With r²SCAN+rVV10 shifted to the HSE06 gap, we obtain for MgAgKCl6 (#5) an optical constant n at 589 nm of 0.95.
Calculations on MnYBaSe4 (#2) with r²SCAN+rVV10 shifted to the HSE06 gap yield an optical constant n at 589 nm of 2.26.
Calculations on Cu2NaK3F9 (#164) with r²SCAN shifted to the HSE06 gap yield an optical constant n at 589 nm of 1.57.
With r²SCAN shifted to the HSE06 gap, we obtain for IrCaAsO6 (#163) an optical constant n at 589 nm of 1.31.
Calculations on VCa3N3 (#63) with r²SCAN shifted to the HSE06 gap yield an optical constant n at 589 nm of 2.90.
Calculations on Ti3TeCl7 (P3m1) with r²SCAN+U+rVV10 shifted to the HSE06 gap yield a real part of the refractive index at 589 nm with the electric field perpendicular to c of 2.48 and a refractive index along the c axis at 589 nm of 2.15.
With r²SCAN+rVV10 shifted to the HSE06 gap, we obtain for C12H7FeNO3S3 (P21) an optical constant n at 589 nm of 1.43.
Calculations on PdMgAgF6 (#15) with r²SCAN shifted to the HSE06 gap yield a refractive index at 589 nm for light polarized along b of 1.07, a refractive index (589 nm, 30° from c) of 1.20 and a n(589 nm) at 30° from the a axis of 2.05.
With r²SCAN shifted to the HSE06 gap, we obtain for K4NaCu3F12 (Im-3m) an optical constant n at 589 nm of 1.06.
With r²SCAN shifted to the HSE06 gap, we obtain for Mg3MoN3 (Cmcm) an optical constant n at 589 nm of 2.56.
Calculations on NpCe2Na3Se6 (#12) with r²SCAN+rVV10 shifted to the HSE06 gap yield a refractive index n for 589 nm light polarised normal to (001) of 2.27, a refractive index n along [100] at λ = 589 nm of 2.58 and a refractive index at 589 nm for light polarized along b of 2.59.
Calculations on C12H4Br4O2 (#14) with r²SCAN+rVV10 shifted to the HSE06 gap yield an optical constant n at 589 nm of 0.96.